DFT results

| Compound | Space group | Case | Theory | Remark | Change in the relaxed work of separation per F atom (its segregation energy from the crystal to the new surface, negative if it embrittles) [eV] | Relative change in the relaxed work of separation (from the pure crystal's) [%] | Relaxed work of separation (both faces together) [J/m²] |
|---|---|---|---|---|---|---|---|
| Cu | #225 | brittle cleavage on a (111) plane containing an interstitial fluorine layer, Γ_F = 4.52 nm⁻² (1 per 4 primitive 2D cells), cell charge q = 0, cleaved between atomic planes spaced by 2.06 Å | r2SCAN+rVV10 on r2SCAN geometries | not checked against measurements | -3.29 | -63.9 | 1.343 |